compound, system, theory, remark, result
amorphous HfO2 with 6.7 OH/nm², "reaction CoCp(CO)2 → Co(C5H5)(CO)* + CO (CoCp(CO)2 = dicarbonyl(cyclopentadienyl)cobalt), 1.19 nm² supercell", rev-vdW-DF2//r²SCAN+rVV10, r2SCAN+rVV10 missed its lab check on barriers; a higher saddle may lie on the way; one patch of a glass that a learned potential made; other bonds change too; the saddle may be that of another motion, "activation energy from the adsorbed state 1.69 eV; transition-state level, with the zero of energy at the separated reactants 0.90 eV"
"TiN(111) surface with a full O monolayer at bulk-continuation N sites, one in three O present as O-H", "reaction Mo(PhEt)2 → MoC8H10(H)* + C8H10* (addition of the surface's O-H to its PhEt ligand and its Mo, with what it took from the surface in brackets, in which further bonds part too; Mo(PhEt)2 = bis(ethylbenzene)molybdenum), 1.62 nm² supercell", r²SCAN+rVV10, this method missed its lab check on barriers, "activation energy from the adsorbed state 2.10 eV; transition-state level, with the zero of energy at the separated reactants 0.75 eV"
pristine Ru(0001), "reaction C8H17S* + H2O → OctSH + OH* at a full inhibitor layer of 1-octanethiol (bound by OctSH → C8H17S* + ½ H2; 5.7 per nm²), 1.57 nm² supercell", r²SCAN+rVV10, this method missed its lab check on layers' densities and losses, "activation energy from the adsorbed state 1.96 eV; transition-state level, with the zero of energy at the separated reactants 1.64 eV; ΔE_rxn (separated reactants → adsorbed products) 1.61 eV; reaction energy from the separated reactants to the separated products 2.78 eV; ΔE_rxn (separated reactants → separated products, surface annealed) 2.42 eV; byproduct desorption energy, E_des 1.17 eV"
α-cristobalite SiO2(101) with 4.9 NH2 per nm², "reaction N-H* + MoOCl4 → N-MoCl4(OH)*, 1.63 nm² cell", optB88-vdW//r²SCAN+rVV10, "r2SCAN+rVV10 missed its lab check on barriers; other bonds change too; the saddle may be that of another motion; the slab has a lower form; the surface is metastable, as it has a lower form", "activation energy from the adsorbed state 1.44 eV; transition-state level, with the zero of energy at the separated reactants 0.12 eV"